{"formula": "wurtzite GaN with 8.33% In on the cation sublattice", "case": "(0001) film, +2% biaxial strain, one Ga44In4N48 SQS, lowest-barrier unconstrained switching path found, 48 f.u.", "xc": "HSE06 on r2SCAN+rVV10 geometries", "calculated E_gap (at the transition state) [eV]": 2.60}
{"formula": "bixbyite In2O3", "sg": "Ia-3", "case": "Se on O's site, net spin 0 μB at charge +4 and 1 μB at charge +3", "xc": "HSE06 + one-dimensional multiphonon theory", "remark": "it has rearranged away from the named sites; one charge is never the lowest (negative U); from an extrapolated curve; other routes probably dominate; such values missed their lab check badly, and real capture can be far faster", "direct multiphonon electron capture cross-section at 300 K, charge state +4 [cm²]": 3.8e-19, "direct multiphonon electron capture cross-section at 150 K, charge state +4 [cm²]": 1.5e-21, "direct multiphonon electron capture cross-section at 450 K, charge state +4 [cm²]": 3.3e-18, "C_n (300 K, direct multiphonon capture, defect charge q = +4 before capture) [cm³/s]": 9.5e-12, "E_a of the electron capture cross section around 300 K, defect initially in charge state +4 [eV]": 0.17}
{"formula": "Ir in place of one Al atom 4.3 Å below the Al/Rh-terminated RhAl(110) surface", "xc": "rev-vdW-DF2", "remark": "this method missed its lab check on pure metals", "energy to replace one aluminum atom with iridium using the elemental solids as reservoirs [eV]": 3.66}
{"formula": "H/Si(111) at a coverage of one H on every top-layer Si atom", "case": "etch step (*Si)GeH(OH)2 + H(g) → *Si• + GeH2(OH)2(g) (H• breaking the last Ge-Si back bond, from the Ge side), 1.15 nm² surface cell", "xc": "HSE06-D3(BJ)//r2SCAN+rVV10", "remark": "this method missed its lab check on barriers; for an etchant aimed at that atom, though a free one may go elsewhere; no saddle was found; semilocal DFT tends to lower or remove radicals' barriers", "effective barrier (largest energy rise from an earlier to a later state along the pathway, including desorption) [eV]": 0.31}
{"formula": "Re", "sg": "P6_3/mmc", "case": "vacancy-mediated iron diffusion, substitutional on the Re site, paired with V_Re", "xc": "r2SCAN", "QTAIM charge of Fe in the ground-state configuration [e]": 0.26, "m_Fe, lowest-energy state [Bohr magnetons]": 2.30, "relaxation volume in the lowest-energy state [Å^3]": -7.5, "d_min(Fe-Re) in the lowest-energy configuration [Å]": 2.63}
{"formula": "cubic Sc2O3", "sg": "Ia-3", "case": "interstitial Au", "xc": "r2SCAN with HSE06 band edges", "remark": "a lower state may be missing; such peaks were too low in GaN", "luminescence peak if a centre of charge -1 captures a hole radiatively [eV]": 1.94}
{"formula": "gaseous Ru(OC6H5)Cp(CO)2", "xc": "ωB97X-D3(BJ)", "molecular dipole moment [D]": 5.69}
{"formula": "the aqueous cleavage of the In-O bond of InCl2(H2O)-OIn(OH)2(H2O) (a cluster model of In2O3) by F⁻", "case": "3 further explicit waters, etchant at 1 mol/L, a path on which the metal first binds the new group", "xc": "ωB97M-V/SMD//B3LYP-D4", "remark": "this method missed its lab check; includes the metal's uptake of water; the metal may hold too few waters; forms with a further bridge, which can be much lower, were left out", "free energy of the pre-reaction complex with respect to the isolated reactants at 25 °C [kJ mol⁻¹]": -47.4, "ΔG‡(TS1) vs. separated reactants (In–F formation, 25 °C) [kJ mol⁻¹]": -10.2, "G(intermediate) − G(separated reactants) at 25 °C (bond intact, new non-aqua ligand on the metal) [kJ mol⁻¹]": -56.5, "ΔG‡(TS2) with respect to the separated reactants for In–O bond scission at 25 °C [kJ mol⁻¹]": -14.9, "Gibbs free energy of the product complex relative to the separated reactants at 25 °C [kJ mol⁻¹]": -25.8}
{"formula": "Rh_Ta in TaSi2(10-12) (Si-terminated, site depth 1.2 Å)", "xc": "rev-vdW-DF2", "Rh height above the topmost atoms of the clean surface [Å]": -1.48, "off-center displacement of Rh [Å]": 0.30, "r(Rh–nearest Si) [Å]": 2.43, "r(Rh–nearest Ta) [Å]": 2.97, "Bader charge of the rhodium atom [e]": -0.85, "maximum host-atom displacement Δr_max [Å]": 0.45}
{"formula": "intermediate in the gas-phase ligand-exchange reaction Mo(CH3)2Cl2 + Al(CH3)3 → Mo(CH3)3Cl + Al(CH3)2Cl", "case": "on the triplet surface, with both reactant-side and product-side bonds", "xc": "PW6B95-D3(BJ)//ωB97X-D3(BJ)", "remark": "not checked against measurements", "enthalpy at 298 K with respect to the infinitely separated reactants [kJ mol⁻¹]": -82.2}
{"formula": "(100) ScF3 at the fivefold site", "case": "reaction Sc* + 3 F* + 2 iPrOH(g) → Sc vacancy + ScF(OiPr)2(g) + 2 HF(g) at a top Sc atom (originally bonded to 5 F), 1.62 nm² surface cell", "xc": "r2SCAN+rVV10", "remark": "this method missed its lab check on which materials etch; includes a rearrangement of the surface; the vacancy's form may be peculiar to r2SCAN+rVV10", "overall reaction energy per atom removed [eV]": 6.43}
{"formula": "ordered Ga0.125Al0.875N", "sg": "Cm", "case": "substitutional boron impurity at the aluminum site (BAl), alloy with ordered site occupancy, 4b crystallographic site with 4 adjacent nitrogen atoms, 1.89 Å away on average", "xc": "HSE06", "highest stable charge state [e]": 1}
{"formula": "H_i in the interfacial region of HfO2 on Si(001)", "case": "interface 2 (lower (001) face of Si, against HfO2), 7.9 Å into the Si, coordinated by 2 Si in charge state +1 and by 1 Si in charge state -1", "xc": "HSE06", "remark": "one site in one model; a metastable level; its depth differs with its charge; this method missed its lab check", "ε(0/-1) − E_VBM, Si [eV]": 0.73, "E_CBM(Si) − ε(0/-1) [eV]": 0.40, "ε(0/-1) − E_VBM, a-HfO2 [eV]": 3.50, "trap depth below the conduction band of amorphous HfO2, 0/-1 transition [eV]": 2.05}
{"formula": "F_O in amorphous In-Ga-Zn-O (In:Ga:Zn = 4:1:1)", "case": "O site with Zn–O = 1.96 Å and In–O = 2.09, 2.14, 2.20 Å before defect formation", "xc": "r2SCAN", "remark": "a learned potential made the glass; not checked against measurements; one site in one model", "Fermi level, counted upwards from the conduction band minimum, at which the ion takes two electrons and parts into a neutral O vacancy and a distant ion (charge +1) [eV]": 1.01}
{"formula": "a-InGaZnO (In:Ga:Zn = 1:1:2)", "case": "O atom (of a hydroxyl; neighbours Ga at 1.85 Å (which has 4 O), In at 2.16 Å (5 O); H at 0.990 Å; 0.99 Å from the defect) at interstitial H (charge +1; as a hydroxyl; nearest metals Ga at 2.4 Å, Ga at 2.6 Å, In at 2.8 Å, Zn at 3.1 Å and In at 3.3 Å), broadened by 1 eV, energy scale aligned to the experimental peak of ZnO", "xc": "LAK with a full core hole on r2SCAN geometries", "remark": "not checked against measurements; a learned potential made the glass", "peak absorption cross section at the oxygen K edge (1st peak out of 2) [Mb]": 0.87, "cross section at the 2nd of 2 maxima in the O K-edge NEXAFS [Mb]": 1.15}
{"formula": "BN", "sg": "F-43m", "case": "N recoil, 184-atom simulation box at 0 K, individual trajectory at recoil energy 56.3 eV, 4 bonded B neighbours, impulse along [0.32 -0.48 1] at 26° to the direction towards one of them, N atom 4.4 Å forward along the recoil axis and 0.6 Å off it", "xc": "r2SCAN molecular dynamics", "excess potential energy over the defect-free crystal at t = 2.43 fs [eV]": 11.80, "excess potential energy over the defect-free crystal at t = 3.7 fs [eV]": 21.25, "excess potential energy over the defect-free crystal at t = 5.16 fs [eV]": 18.37, "excess potential energy over the defect-free crystal at t = 8.13 fs [eV]": 22.38, "excess potential energy over the defect-free crystal at t = 11.37 fs [eV]": 30.69, "excess potential energy over the defect-free crystal at t = 17.13 fs [eV]": 35.21}
{"formula": "MgO", "case": "sodium–hydrogen defect pair (Na_Mg–H_i), charge -1, spin 1/2, about C3v symmetry, nucleus: Mg with 6 O at 1.98 to 2.12 Å, 3.53 Å from the atom with the most spin, mean of 3 alike", "xc": "r2SCAN on HSE06 geometries", "remark": "this charge is never the stable one", "²⁵Mg NQCC [MHz]": -7.42, "local spin population from Voronoi analysis [electrons]": 0.003}
{"formula": "rupture of the Si-N bond of Si(NH2)(OH)2-NHSiH3 (cluster model of silicon nitride) in aqueous solution by the anion HO2⁻ with its O-O bond kept", "case": "extra explicit waters: 3, etchant: 1 M, mechanism: associative", "xc": "ωB97M-V/C-PCM//B3LYP-D4", "remark": "this method missed its lab check", "Gibbs free energy of the product complex relative to the separated reactants at 25 °C [kJ mol⁻¹]": -27.0}
{"formula": "alpha-Al2O3", "sg": "R-3c", "case": "interstitial Mo, charge +1, spin 1/2, about Ci symmetry, nucleus: Al with 6 O at 1.84 to 1.98 Å, 3.69 Å from the atom with the most spin, mean of 2 alike", "xc": "PBEsol on HSE06 geometries", "remark": "the isotropic part lacks core polarization", "²⁷Al isotropic hyperfine coupling constant [MHz]": 4.45, "axial part b of the aluminum-27 hyperfine interaction (A∥ = A_iso + 2b) [MHz]": 0.58}
{"formula": "2H-WS2 (P63/mmc) substitutionally doped with nitrogen to 3.7×10²⁰ cm⁻³ (1% of the sulfur sites)", "case": "layered crystal in bulk form, neutral dopant superlattice, r2SCAN+rVV10 cell parameters of the undoped host, SOC excluded", "xc": "LAK on r2SCAN+rVV10 geometries", "remark": "not checked against measurements", "doping-induced shift of the lowest sublevel of the split valence band edge [eV]": -0.564, "VBM spectral weight (lowest split component) [%]": 11, "energy shift upon doping of the second-lowest component of the split valence band maximum [eV]": 0.105, "SW of the 2nd-lowest VBM sublevel [%]": 87}
{"formula": "(0001) surface of β-Si3N4 with 6.0 NH2 nm⁻² and 6.0 NH nm⁻²", "case": "etch step (*N)2(*NH)SiF + HF(g) + HF(g) → (*N)(*NH)SiF2 + *NH + HF(g) (HF breaking the Si-N back bond (to *N), with a second HF as the proton's relay), 1.50 nm² surface cell", "xc": "rev-vdW-DF2//r2SCAN+rVV10", "remark": "not checked against measurements; a better way to the gas may need less", "ΔE_des of the gaseous product [eV]": 0.30}
{"formula": "ZrN", "sg": "Fm-3m", "case": "under (001)[100] shear, all other stress components relaxed", "xc": "r2SCAN", "true shear stress at a shear strain of 35% [GPa]": 30.0}
{"formula": "Zn2SnO4 (P4122) with Ta at 3.1×10²¹ cm⁻³ on 25% of Sn sites", "case": "periodic dopants in the neutral charge state, lattice vectors of the r2SCAN-relaxed undoped host, spin-orbit effects omitted", "xc": "LAK on r2SCAN geometries", "remark": "not checked against measurements", "Fermi level relative to the conduction band minimum of the undoped host at the same electron concentration with a jellium background [eV]": 1.916}
{"formula": "N2O adsorbate on Ru(0001) predosed with 1.3 cod per square nanometre", "case": "1.59 nm² cell, cod: 1,5-cyclooctadiene", "xc": "RPBE//rev-vdW-DF2", "remark": "the same calculation in rev-vdW-DF2 missed its lab check on clean surfaces", "binding energy to the surface (negative if bound) [eV]": -0.18}